First-principles data

DD-PBE0 on HSE06 geometries run on monoclinic HfO₂ (space group #14), Hg incorporated on the Hf sublattice (Hg(Hf)), charge -1, spin 1/2, about C1 symmetry, nucleus: Hf with 7 O at 2.05 to 2.26 Å, 2.08 Å from the atom with the most spin finished: net unpaired spin inside the atomic Voronoi polyhedron = -0.004 electrons
r²SCAN on HSE06 geometries run on 4H-SiC (space group P63mc), Si on C's site next to Ti on Si's site, 4H polytype, charge -1, spin 1/2, on the quasi-cubic site of C and the quasi-cubic site of Si, about Cs symmetry, nucleus: C with 4 Si at 1.87 to 1.89 Å, 3.99 Å from the atom with the most spin, mean of 2 alike (remark: a mean over unlike nuclei or directions) finished: net unpaired spin inside the atomic Voronoi polyhedron = 0.014 electrons
HSE run on diamond cubic Si, Ag–H complex (Ag(Si)–Hᵢ), charge 0, spin 1, about C3v symmetry, nucleus: Si with 4 Si at 2.34 to 2.36 Å, 3.71 Å from the atom with the most spin, mean of 9 alike (remark: not fully relaxed) finished: net unpaired spin inside the atomic Voronoi polyhedron = 0.029 electrons, Ns↑ − Ns↓ in the atom's PAW sphere = 0.002 electrons, net p-electron spin within the atom's projector augmented-wave sphere = 0.011 electrons, d-orbital spin population in the atom's PAW sphere = 0.001 electrons
DD-PBE0 on HSE06 geometries run on beta-Si₃N₄ (space group #176), Al–Al complex (Al(Si)–Al(Si)), charge -1, spin 1/2, about Cs symmetry, nucleus: Si with 4 N at 1.69 to 1.75 Å, 4.4 Å from the atom with the most spin, mean of 2 alike finished: net unpaired spin inside the atomic Voronoi polyhedron = 0.000 electrons